Calculated properties

1. monoclinic boron carbide in #8, point defect As_{C} (site 1 of 3), 1 out of 12: DFT-r2SCAN lattice constant a 8.803 Å, lattice constant b 5.628 Å, lattice constant c 5.186 Å, mean distance from the doped site to its 6 nearest neighbours 2.032 Å, change in volume per atom 3.176 %